Within r²SCAN+rVV10, a neutral missing cobalt atom (V_Co) in Co2IrMo [P4/mmm] (32 atoms per supercell, pure elements as reference) (remark: doubtful: it includes the strain energy of another functional's geometry) is found to have a formation enthalpy of 1.99 eV. Within HSE06 hybrid DFT, a neutral carbon self-interstitial (C_i) in Hf3C2Sb [P63/mmc] (36-atom simulation cell) is found to have a density of states N(E) averaged over approximately E_F ± 0.4 eV of 0.259 states/eV per atom. ZnCa2O3 [Cmc21] was studied in rigid-ion Morse (force field), where its bulk elastic modulus equals 99 GPa. A (11-20)-oriented surface of AuV4C2S [P-6m2] (film 4.5 angstroms in thickness) was studied in DFT (PBEsol), where its γ_surf equals 2.41 J m⁻².